Indium-site beryllium in bixbyite indium oxide (C2-symmetry indium site, net defect charge +3, beryllium relaxes away from the substitutional position) was studied in r2SCAN + T-matrix (remark: not checked against measurements; the defect's scattering is probably a little low; a charged defect's resonance can depend on the cell's size), where its lowest frequency of resonant phonon scattering, identified from phase shifts, sharp or broad equals 2.3 THz. Within RPBE//r2SCAN+rVV10, the reaction Sc(CF3COO)* + CF3COOH(g) → Sc(CF3COO)2* + H* (on O) at a top Sc atom (originally bonded to 5 O) on bare bixbyite Sc2O3(111) (1.67 nm² cell) (remark: not checked against measurements; a state may be metastable) is found to have a ΔE_rxn for the ligand-uptake step of -0.10 eV. An interstitial ruthenium atom in MgZn3Se4 [P-43m, No. 215] (ordered alloy) was studied in r2SCAN with HSE06 band edges (remark: a lower state may be missing; such peaks were too low in GaN), where its emission peak energy for radiative electron capture in charge state +2 equals 1.13 eV. a 2-atom Zn cluster on monolayer 1T-PtSe2 (lowest form found, unreacted with the surface) was studied in DFT (PBEsol) (remark: the same calculation in r2SCAN+rVV10 missed its lab check), where its Eb/n relative to isolated adatoms (positive = attractive) equals 0.11 eV, its binding energy of one atom to the rest of the adsorbed cluster, relative to an isolated adatom (positive if bound) equals 0.22 eV, its formation energy per atom relative to the bulk metal equals 1.11 eV and its energy released per atom on forming the adsorbed cluster from free gas-phase atoms (positive if exothermic) equals 0.48 eV. One N2 molecule in a-La2Si2O7 (at one cell's bottleneck, in a ring of 4 La, 1 Si and 5 O atoms, centred 0.95 Å from the nearest atom of the undisturbed glass, closest contact N to O 2.40 Å) was studied in r2SCAN on r2SCAN+rVV10 geometries (remark: not checked against measurements; a learned potential made the glass; bonds of the glass change; a lower path may be missing), where its gas permeation barrier, taken as the maximum insertion energy along the easiest path through the glass with respect to the free gas equals 2.70 eV and its diffusion barrier (highest point on the lowest-barrier path through the glass, relative to the lowest-energy site) equals 1.86 eV. Within DFT (PBEsol), the band of the N-C stretch of CH2 bonded to C and N (mixed with the C-C stretch of CH3 bonded to C; wag of NH2 bonded to Hf and Si; the lower in wavenumber of 2 such; one mode per cell) at the reacting site after the step N-H* + Hf(NEtMe)4 → N-Hf(NEtMe)3* + HNEtMe on Si(100)-(2×1), with one NH2 and one H on each dimer, and every NH2 on the same side of the row (1.2 nm² cell) (remark: the product may have lower forms) is found to have a mean length of the bonds involved in the stretch of 1.452 Å. P42/nmc tetragonal Hf0.5Zr0.5O2, Ga on 12.5% of cation sites, compensating O vacancies on 3.12% of O sites (in-plane lattice fixed to the polar phase's (111) plane at +2% biaxial strain, most stable orientation of this phase, one Hf14Zr14Ga4O62 special quasirandom structure) was studied in HSE06 on r2SCAN+rVV10 geometries (remark: not checked against measurements; the polar phase is strongly distorted; the tetragonal cell is distorted, and is tetragonal only on average), where its highest occupied energy level vs. that of the ferroelectric Pca2_1 film, aligned on the anions equals -0.03 eV and its conduction band edge relative to that of the polar Pca21 film, with levels aligned at the anions equals 0.31 eV. An O atom (bonded to 3 Ga and 1 Zn; 2.91 Å from the defect) at an O vacancy (charge +2; the missing O was bonded to 2 Ga and 1 Zn; nearest metals Zn at 2.8 Å, Ga at 2.9 Å, Ga at 3.0 Å, Zn at 3.0 Å and Ga at 3.3 Å) in amorphous Ga-Zn oxide (Ga:Zn = 1:2) was studied in HSE06 on r2SCAN geometries (remark: such values missed their lab check; a learned potential made the glass; includes a lasting rearrangement of the glass), where its ¹⁷O C_Q equals -2.26 MHz. adsorbed CH3CH2CH on θ-CuAl2(101) with mixed Al/Cu termination was studied in optB88-vdW//rev-vdW-DF2 (remark: the same calculation in rev-vdW-DF2 missed its lab check), where its formation energy relative to CH4(g) and H2(g) equals 2.24 eV. Within ωB97M-V//r2SCAN+rVV10, SiHCl3 adsorbed on hydroxylated wurtzite ZnO(0001), with 5.6 bridging OH per nm² (coverage 0.92 per nm², reacted: split into SiHCl2 (on O) and Cl (on Zn), 1 Si-Cl bond opened) (remark: not checked against measurements; the slab has an unscreened polarization field; other products may be lower) is found to have a reactive adsorption energy relative to the gas-phase molecule (negative = exothermic) of -3.31 eV. Within a mean-field microkinetic model on r2SCAN+rVV10//rev-vdW-DF2 (worse than guessing on published processes), thermal ALD of ZrAl3 on Al-terminated D023-ZrAl3(110) from ZrCpCl3, then Al(CH3)3, then H2 (doses: 10 Pa for 2 s then 100 Pa for 10 s then 100 Pa for 10 s, with 5 s purges) (remark: this model missed its lab check; the model has no sink for the precursor's carbon, so any that stays limits growth; no growth of ZrAl3, with solid C favoured; that may be false, as this functional puts deposition too far uphill; the co-reactant alone keeps depositing its own metal) is found to have a net GPC (Al, 300 °C) of 0.63 atoms/nm² and a net GPC (Zr, 300 °C) of 0.00 atoms/nm². the fourth transition state in the aqueous cleavage of the Si-N bond of SiF3-N(CH3)SiH3 (a cluster model of SiCN) by OH⁻ (3 further explicit waters, etchant at 1 mol/L, associative path; at this point: Si-N breaks) was studied in B3LYP-D4/C-PCM, where its d(Si–N) for the bond to the leaving group equals 2.287 Å and its magnitude of the imaginary vibrational frequency equals 158 cm-1. SiH3Cl adsorbed on Si-terminated PtSi(011) (axes b < a < c) precovered with 3.8 CH2CHCH2 per nm² (slab cell with a surface area of 1.58 nm²) was studied in optB88-vdW//rev-vdW-DF2 (remark: the same calculation in rev-vdW-DF2 missed its lab check on clean surfaces), where its adsorption energy (negative values indicate binding) equals -0.48 eV and its E_ads − E_ads(clean surface), positive if weaker equals -0.08 eV. Within ωB97M-V//ωB97X-D3(BJ), the gas-phase dissociative electron attachment e⁻ + CoFCl(tmeda) → CoF(tmeda) + Cl⁻ (tmeda: tetramethylethylenediamine) (remark: not checked against measurements) is found to have a thermochemical reaction threshold ΔE(0 K) of 0.97 eV. Within DFT (PBEsol), Pca2₁ Hf0.5Zr0.5O2 with 6.25% Sn on the cation sites ((111) film, -2% epitaxial strain, one Hf15Zr15Sn2O64 SQS supercell) (remark: not checked against measurements) is found to have a calculated E_gap (counting any defect levels) of 3.75 eV. An N atom (bonded to 4 Si at 1.78 to 1.96 Å; 2.1 Å from the defect's centre; 4.1 Å into the amorphous Si3N4 from the interface at the N face (000-1) of GaN) at an N vacancy (charge +3; 4.0 Å into the amorphous Si3N4 from the interface at the N face (000-1) of GaN) in a stack of Si3N4 on polar GaN surfaces was studied in r2SCAN ΔSCF on HSE06 geometries (remark: atoms' shifts narrowly missed their lab check; one small model of the interface), where its N 1s binding energy shift with respect to the same atom without the defect equals 2.72 eV. Within r2SCAN-D4//ωB97X-D3(BJ), the gas-phase ligand exchange SiF4 + TiCl4 → SiClF3 + TiCl3F (remark: not checked against measurements) is found to have an enthalpy change of the reaction at 298 K of 29.6 kJ mol⁻¹. one chlorine atom introduced into the amorphous Ta50Si20N30 structure (averaged over cells, excluding ZPE) was studied in PBEsol on rescaled r2SCAN geometries (remark: not checked against measurements; a site's energy may be too low, if the glass itself settled; a most stable site has a host atom moved to another place, and a lower one may have been missed; the glass itself settled at a site, which makes this unsure; a learned potential made the glass), where its incorporation energy per atom at the most stable site (Cl2 gas reference) equals -0.23 eV. Within rev-vdW-DF2, adsorbed CH2NCHCH on Al-terminated Ni2Al3(10-11) is found to have an adsorbate net charge from Bader charge analysis of -2.26 e, a work function change upon adsorption at one adsorbate per 1.21 nm² of -0.01 eV and an ω_max of the adsorbate (harmonic) of 2970 cm-1. Within r2SCAN+rVV10, Mg,Mo co-doped antipolar orthorhombic Pbca HfO2 with 3.12% Mg and 3.12% Mo on the cation sites (no applied stress, one SQS realization with cell contents Hf30MgMoO64) is found to have an average effective coordination number of Mg of 6.3, a mean Mg bond length of 2.161 Å, an average effective coordination number of Hf of 6.8, a mean Hf bond length of 2.130 Å, an average effective coordination number of Mo of 6.4 and a mean Mo bond length of 1.976 Å. Within DFT (r2SCAN), a pair made of gallium-site indium and gallium-site silicon in beta-gallium oxide [C2/m, No. 12] (charge +1, at a 6-fold site of Ga and a 4-fold site of Ga, C1 symmetry, local vibrational mode: the 4th highest of 4, mostly of atoms other than the defect's Si) (remark: may lie within the host's longitudinal optical band) is found to have a mode kinetic energy fraction on O at 1.66 Å from the defect's Si of 0.40, a fractional contribution to the mode's kinetic energy from the larger contributor of 2 oxygen atoms 1.64 Å from the defect's silicon of 0.21, a mode kinetic energy fraction on O at 1.65 Å from the defect's Si of 0.20, a kinetic energy distribution (KED) fraction for the more weakly contributing of 2 O atoms located 1.64 Å from the defect Si of 0.07 and a proportion of the vibrational mode's kinetic energy localised on the silicon of the defect of 0.05. Within r2SCAN+rVV10, an S vacancy in the near-interface region of amorphous HfO2 on a single MoS2 layer (1.5 Å into the monolayer MoS2 from interface 2, total charge +1, reaction: H in the S vacancy → the vacancy + H on a nearby anion) (remark: one path at one site in one model; not checked against measurements) is found to have an Ea,fwd of 1.67 eV. Hf on Zr's site next to Ta on Zr's site in monoclinic ZrO2 [P21/c] (charge 0, spin 1/2, about C1 symmetry, nucleus: O with 1 Ta at 2.15 Å and 3 Zr at 2.18 to 2.29 Å, 2.15 Å from the atom with the most spin) was studied in hybrid DFT (HSE06), where its smallest-magnitude principal value of the ¹⁷O hyperfine tensor equals 5.39 MHz, its oxygen-17 hyperfine interaction tensor eigenvalue with the middle absolute value equals 6.17 MHz, its largest-magnitude principal value of the ¹⁷O hyperfine tensor equals -6.72 MHz and its core contribution to the ¹⁷O Fermi contact term equals 1.81 MHz. Ni on Al's site in α-Al2O3 [R-3c] (net spin 2 μB at charge -1 and 1 μB at charge -2) was studied in hybrid DFT (HSE06), where its mass-weighted displacement ΔQ between charge states -1 and -2 equals 2.44 amu^½ Å and its largest atomic displacement between the -1 and -2 charge states equals 0.26 Å.